When the Ca-Ca pair (Ca_Al–Ca_Al) in α-Al2O3 (charge -1, spin 1/2, about C1 symmetry, nucleus: Al with 6 O at 1.85 to 1.98 Å, 2.76 Å from the atom with the most spin) is calculated with DD-PBE0 on HSE06 geometries (remark: the isotropic part lacks core polarization), the isotropic ²⁷Al hyperfine coupling a is -11.4 MHz and the axial ²⁷Al hyperfine coupling b (A∥ = a + 2b) is 0.70 MHz.

When the Hf-Hf pair (Hf_Al–Hf_Al) in AlN (charge 0, spin 1, about Cs symmetry, nucleus: Al with 4 N at 1.80 to 1.90 Å, 3.28 Å from the atom with the most spin) is calculated with r2SCAN on HSE06 geometries (remark: the ground state is unsure; the isotropic part lacks core polarization), the isotropic ²⁷Al hyperfine coupling a is 36.9 MHz and the axial ²⁷Al hyperfine coupling b (A∥ = a + 2b) is 2.06 MHz.